First-principles data

PtPdPb (C2/m); PBEsol; bulk modulus 140 GPa
BaSrSbI (R3m); HISS; bulk modulus 22 GPa